Computed values

formula & symmetry & functional & result \\
\hline
Tl$_{2}$GeBrCl$_{3}$ & I4mm, no. 107 & r2SCAN+rVV10 & electron density of states mass 1.2 m_e; effective density of conduction states at 300 K 3.3e+19 per cm³; distance to the next conduction band 0.00 eV; hole mass 0.18 m_e; hole density of states mass 0.47 m_e; effective density of valence states at 300 K 8.1e+18 per cm³ \\
gold difluoride & Immm, no. 71 & r2SCAN+rVV10 shifted to the HSE06 gap & calculated onset above band gap 0.13 eV; onset of direct absorption at 10 per μm 2.82 eV; direct absorption at 589 nm 0.00 per μm; efficiency of an ideal solar cell 0.5 μm thick by direct absorption 6.5 % \\
Na2Sc2TiS6 & C2/m & HSE06 hybrid DFT & calculated least direct gap 2.21 eV; calculated band gap with spin-orbit coupling 1.86 eV \\
K2CaSnTe4 & I-42m & r2SCAN+rVV10 & electron density of states mass 0.42 m_e; effective density of conduction states at 300 K 6.7e+18 per cm³; distance to the next conduction band 1.57 eV; hole mass 1.0 m_e; hole density of states mass 1.9 m_e; effective density of valence states at 300 K 6.5e+19 per cm³ \\
TlAsO3 & R-3 & r2SCAN+rVV10 & bulk over shear modulus 1.34; longitudinal sound speed 3.50 km/s; transverse sound speed 2.14 km/s; mean sound speed 2.36 km/s; Debye temperature 282 K; minimum lattice thermal conductivity 0.69 W/(m K) \\
Ag$_{2}$AuZn$_{2}$ & Immm, no. 71 & r2SCAN meta-GGA & interband ε2 (0.5 eV) 36; interband ε2 (0.75 eV) 23; interband ε2 (1 eV) 25; interband ε2 (1.25 eV) 29; interband ε2 (1.5 eV) 21; interband ε2 (2 eV) 12 \\
Mn2Ni2IrPtAl2 & P-4m2 & r2SCAN meta-GGA & density 10.5 g/cm³ \\
HfZrZn & Fmmm, no. 69 & r2SCAN meta-GGA & volume 20 Å³/atom \\